At the r²SCAN+rVV10 level, Sr(001) on AlN(10−10) (wurtzite structure) (remark: this method failed its lab check) shows a work of separation of 1.45 J/m², a work of adhesion (at most twice the metal's surface energy) of 0.84 J/m² and a contact angle of 0 degrees.

At the r²SCAN+rVV10 level, R-3c InBO3(10-11)/R-3c Ga2O3(01-12) shows a work of separation of 1.32 J/m², a shortest distance across of 1.95 Å and an interface dipole of -0.12 eV.

At the r²SCAN+rVV10 level, 4H SiC(10-10)/Fm-3m BaS(100) shows a work of separation of 0.86 J/m², a shortest distance across of 2.26 Å and an interface dipole of 2.48 eV.

At the r²SCAN+rVV10 level, P-4m2 InGaP2(112) [zincblende (110)] on F-43m InSb(110) shows a work of separation of 0.71 J/m², a shortest distance across of 2.56 Å and an interface dipole of 0.28 eV.

At the r²SCAN+rVV10 level, Rh(111) in contact with SrMoO4(001) (scheelite structure) (remark: this method failed a lab check: a work of adhesion's change between two substrates) shows a work of separation of 0.93 J/m², a work of adhesion (at most twice the metal's surface energy) of 0.93 J/m² and a contact angle of 131 degrees.

At the r²SCAN+rVV10 level, P63mc AlN(10-10) on P41212 TeO2(101) shows a work of separation of 2.24 J/m², a shortest distance across of 1.74 Å and an interface dipole of 0.06 eV.

According to r²SCAN+rVV10, R-3 NiTiO3(10-11)/I4/mmm Ba2HfS4(001) has a work of separation of 0.98 J/m², a shortest distance across of 2.37 Å and an interface dipole of 1.58 eV.

According to r²SCAN+rVV10, P-3m1 NiTe2(0001) on P-4m2 AlGaAs2(112) [zincblende (110)] (remark: this method failed a lab check: work of separation) has a work of separation of 0.43 J/m².

At the r²SCAN+rVV10 level, Pm-3m Ti3AlC(100)/Pm-3m CsPbCl3(100) (remark: this method failed a lab check: work of separation) shows a work of separation of 1.38 J/m².

At the r²SCAN+rVV10 level, TiN(001) in contact with HfO2(−111) (baddeleyite structure) (remark: this method failed a lab check: a work of adhesion's change between two substrates) shows a work of separation of 1.47 J/m², a work of adhesion (at most twice the metal's surface energy) of 1.47 J/m² and a contact angle of 100 degrees.

At the r²SCAN+rVV10 level, P21/m MoTe2(001)/P-3m1 HfS2(0001) (remark: this method failed a lab check: work of separation) shows a work of separation of 0.32 J/m².

At the r²SCAN+rVV10 level, Cmcm InVO4(010)/P63/mmc WSe2(0001) shows a work of separation of 0.19 J/m², a shortest distance across of 3.12 Å and an interface dipole of 0.37 eV.

According to r²SCAN+rVV10, Pnma PdGe(011)/I4/mmm Gd2BiO2(101) has a work of separation of 1.19 J/m², a shortest distance across of 1.88 Å and a contact potential of 2.58 eV.

At the r²SCAN+rVV10 level, Pmn21 Cu2ZnSiS4(110)/P42/mnm MnF2(101) shows a work of separation of 0.41 J/m², a shortest distance across of 2.09 Å and an interface dipole of 0.04 eV.

According to r²SCAN+rVV10, P63/mmc CrSb(10-10)/I4/mmm WSi2(101) has a work of separation of 2.04 J/m², a shortest distance across of 2.56 Å and a contact potential of -0.21 eV.

At the r²SCAN+rVV10 level, P-6m2 NbN(10-10)/R-3m NaInSe2(10-14) (remark: this method failed a lab check: work of separation) shows a work of separation of 0.41 J/m².

At the r²SCAN+rVV10 level, I4/mmm BaO2(110)/I-42d AgInS2(110) shows a work of separation of 0.64 J/m², a shortest distance across of 2.12 Å and an interface dipole of -2.57 eV.

At the r²SCAN+rVV10 level, Pnma LaLuO3(001) on R-3m NaHF2(01-12) shows a work of separation of 1.03 J/m², a shortest distance across of 2.20 Å and an interface dipole of 1.01 eV.

According to r²SCAN+rVV10, Os(0001) in contact with Zr-terminated SrZrO3(010) (orthorhombic perovskite structure) (remark: this method failed a lab check: a work of adhesion's change between two substrates) has a work of separation of 1.58 J/m², a work of adhesion (at most twice the metal's surface energy) of 1.58 J/m² and a contact angle of 124 degrees.

At the r²SCAN+rVV10 level, Pm-3m NiAl(111) on Fm-3m Ir(111) shows a work of separation of 4.20 J/m², a shortest distance across of 2.35 Å and a contact potential of -1.36 eV.

At the r²SCAN+rVV10 level, P63/mmc BN(0001)/P63/mmc MoSe2(0001) shows a work of separation of 0.35 J/m², a shortest distance across of 3.47 Å and an interface dipole of -0.22 eV.

At the r²SCAN+rVV10 level, R-3m RbLuSe2(11-20)/P41212 TeO2(100) shows a work of separation of 0.73 J/m², a shortest distance across of 2.12 Å and an interface dipole of -0.02 eV.

According to r²SCAN+rVV10, R32 Ni3Se2(10-11) on Imma Zn2SnO4(001) [spinel (100)] (remark: this method failed a lab check: work of separation) has a work of separation of 1.02 J/m².

According to r²SCAN+rVV10, P6/mmm TaB2(0001)/P-4m2 AlGaAs2(112) [zincblende (110)] (remark: this method failed a lab check: work of separation) has a work of separation of 2.88 J/m².

At the r²SCAN+rVV10 level, Cmc21 Mg2PN3(100)/I-42d CuAlTe2(110) shows a work of separation of 0.66 J/m², a shortest distance across of 1.87 Å and an interface dipole of -1.85 eV.

At the r²SCAN+rVV10 level, C2/m Al2O3(100)/P4/nmm LaSF(001) shows a work of separation of 0.34 J/m², a shortest distance across of 2.82 Å and an interface dipole of 0.12 eV.

At the r²SCAN+rVV10 level, Cd(0001) in contact with TaB(111) (CrB structure) shows a work of separation of 1.98 J/m², a work of adhesion (at most twice the metal's surface energy) of 0.92 J/m², a contact angle of 0 degrees and a spacing of 2.29 Å.

At the r²SCAN+rVV10 level, R-3m RbSmSe2(0001)/P-3m1 ZrS2(0001) shows a work of separation of 0.40 J/m², a shortest distance across of 3.23 Å and an interface dipole of -3.60 eV.

At the r²SCAN+rVV10 level, P-6m2 MoP(10-10)/P63/mmc Mg3BN3(10-10) (remark: this method failed a lab check: work of separation) shows a work of separation of 1.28 J/m².

At the r²SCAN+rVV10 level, Im-3m V(110)/I4/mmm Pr2O2Te(103) (remark: this method failed a lab check: work of separation) shows a work of separation of 2.07 J/m².

At the r²SCAN+rVV10 level, Ir(001) on Si-ended La2SiO5(010) (X1 oxyorthosilicate structure) (remark: this method failed a lab check: a work of adhesion's change between two substrates) shows a work of separation of 1.16 J/m², a work of adhesion (at most twice the metal's surface energy) of 1.16 J/m² and a contact angle of 132 degrees.

At the r²SCAN+rVV10 level, Pm-3m PdCu3(110) on R-3m KDyS2(10-11) (remark: this method failed a lab check: work of separation) shows a work of separation of 1.06 J/m².